First-principles data

GGA-PBEsol run on Ti₂CuPt₂ (space group Fmm2) finished: density of electronic states g(E) within roughly 0.4 eV on either side of the Fermi level = 0.890 states/eV per atom
r2SCAN meta-GGA run on Zr2NbCo4Ge4 (space group Imm2) finished: mean Zr–neighbor distance (6 nearest neighbors) = 2.766 Å
optB88-vdW run on LaRh₂O₆ (space group P-31m) finished: theoretical energy gap = 0.00 eV
HSE06 hybrid DFT run on TaIrSi(110) surface (space group Pnma), thickness t = 9.7 Å finished: theoretical energy gap = 0.00 eV